First-principles data

crystal	space group	case	method	remark	γ$_{surf}$ [J/m²]
tetragonal MgHgSi$_{2}$As$_{4}$	I$\bar{4}$	(1 1 0) surface	r²SCAN	-	0.63
monoclinic Rb$_{2}$Th(AsO$_{4}$)$_{2}$	P2$_{1}$/c	(1 1 $\bar{1}$) surface	r2SCAN+rVV10	-	0.66
monoclinic Cu$_{2}$B$_{2}$Se$_{3}$S	C2	(1 0 1) surface	r²SCAN	-	0.38
alpha-zinc chloride	-	(1 1 0) surface	r²SCAN	-	0.30
KCl5	P-1	(301) surface	r2SCAN+rVV10	-	0.16
cubic Sc$_{2}$Ti$_{2}$O$_{7}$	Fd$\bar{3}$m	(1 1 0) surface	r²SCAN	perhaps lowered by a distortion	1.01
2H-niobium disulfide	-	(0001) surface	r2SCAN+rVV10	-	0.19
triclinic Li$_{4}$ScF$_{7}$	P$\bar{1}$	(1 0 $\bar{1}$) surface	r²SCAN	-	0.14
rhombohedral Sb$_{8}$S$_{3}$	R$\bar{3}$m	(01$\bar{1}$8) surface	r2SCAN+rVV10	perhaps lowered by a distortion	0.45
tetragonal FePt$_{6}$Zn	P4/mmm	(1 1 3) surface	r²SCAN	-	1.93
tetragonal MnCo$_{4}$Ge$_{6}$	I$\bar{4}$2m	(1 1 2) surface	r²SCAN	-	1.32
tetragonal LaTh$_{2}$Si$_{6}$	I4$_{1}$/amd	(0 0 1) surface	r²SCAN	-	0.88
CaY2BeO5	Pna21	(011) surface	r²SCAN	-	1.47
MnFe4Ga	P-1	(01-2) surface	r²SCAN	-	2.15
orthorhombic Ta$_{3}$AlC	Cmcm	(0 2 3) surface	r²SCAN	-	2.87
Ca6ZrO8	Fm-3m	(311) surface	r²SCAN	-	1.42
antiperovskite Sc3InN	Pm-3m	(100) surface	r²SCAN	-	1.46
ScSbTe3	Pnma	(103) surface	r²SCAN	-	0.14
BaPd2In	Pnma	(201) surface	r²SCAN	-	0.76
(1 0 0)-oriented Cl6 Li1 Rb2 Sb1 surface	Fm-3m	-	r²SCAN	-	0.17
cotunnite-type calcium hydride	-	(1 0 0) surface	r²SCAN	-	0.62
uzonite (tetraarsenic pentasulfide)	-	(0 2 1) surface	r2SCAN+rVV10	-	0.20
Tb3CuSnS7	P63	(10-11) surface	r²SCAN	may be polar	0.68
monoclinic K$_{2}$Pb$_{2}$Se$_{3}$	C2/c	(0 1 0) surface	r2SCAN+rVV10	-	0.30